RPBE on rescaled r²SCAN geometries gives N bound to the C vacancy in Mo2C (space group #60) (N coordinated by 6 Mo) (remark: not checked against measurements; the lowest interstitial has a host atom off its site, which may take a high barrier to reach; in the undisturbed crystal it would dissolve less, bind to vacancies more strongly and perhaps move faster) a binding energy of interstitial N to the vacancy (positive if they attract, without zero-point energy) of 1.99 eV and a binding energy of interstitial N to the vacancy (positive if they attract, with zero-point energy from r2SCAN) of 1.99 eV. DFT (r2SCAN) gives N bound to the Si vacancy in VSi2 (space group #180) (N adjacent to 1 Si and 3 V) (remark: not checked against measurements) a binding energy of interstitial N to the vacancy (positive if they attract, without zero-point energy) of 1.41 eV and a binding energy of interstitial N to the vacancy (positive if they attract, with zero-point energy) of 1.44 eV. DFT (r2SCAN) predicts that N trapped at a vacancy of Al in Ti2AlC (space group P63/mmc) (N next to 2 Al and 2 Ti) (remark: not checked against measurements) has a binding energy of interstitial N to the vacancy (positive if they attract, without zero-point energy) of 0.14 eV and a binding energy of interstitial N to the vacancy (positive if they attract, with zero-point energy) of 0.16 eV.